Calculated properties

In₂CS in P4̄m2 / PBEsol (remark: without LO-TO splitting) / highest-frequency Γ mode without LO–TO splitting: 564 cm^-1
CdTe₅ in P2/m / PBEsol / bulk modulus B: 45 GPa